Simulation summary

With r²SCAN, we obtain for Hf2Zn2Ga(100) surface (P4/mbm, no. 127) (12.8 Å film) a near-Fermi-level density of states (DOS, window half-width ≈ 0.2 eV) of 0.600 states/eV per atom.